DFT results

- La2MnIr3P4 (P-4m2): r2SCAN fractional change in magnetic moment per fractional change in volume 0.76, incompressibility K 153 GPa